Crystal  Symmetry  Functional  Calculated band-gap energy [eV]
Ti5Co6Cu  Immm  DFT-HSE06  0.0